We ran r²SCAN+D3(BJ) on PS2 [C2/m] and found that its average nearest-neighbor distance at the 5-coordinate P site is 2.412 Å.
We ran r2SCAN meta-GGA on monoclinic AlIn2P2Se2 [C2/m, monoclinic] and found that its average nearest-neighbor distance at the 5-coordinate P site is 2.663 Å.